{"compound": "MgSiAs2(110)/La2O2Te(102) heterostructure", "method": "r2SCAN+rVV10 with HSE06 band edges", "valence-band offset (MgSiAs2 minus La2O2Te) [eV]": -0.01, "conduction-band offset (MgSiAs2 minus La2O2Te) [eV]": -0.87}
{"compound": "Ba3GeO(010)/c-BN(110) heterostructure", "method": "r2SCAN+rVV10 with HSE06 band edges", "valence-band offset (Ba3GeO minus BN) [eV]": 3.73, "conduction-band offset (Ba3GeO minus BN) [eV]": -1.48}
{"compound": "Y2Ti2O7(100)/orthorhombic BiVO4(010) heterostructure", "method": "r2SCAN+rVV10 with HSE06 band edges", "valence-band offset (Y2Ti2O7 minus BiVO4) [eV]": 0.52, "conduction-band offset (Y2Ti2O7 minus BiVO4) [eV]": 1.47}
{"compound": "F-43m AlAs(110) on F-43m ZnSe(110)", "lab value": "the interface of ZnSe with AlAs: valence band offset = 0.4 eV (AlAs's edge is the higher)", "method": "r2SCAN+rVV10 with HSE06 band edges", "valence-band offset (AlAs minus ZnSe) [eV]": 0.57}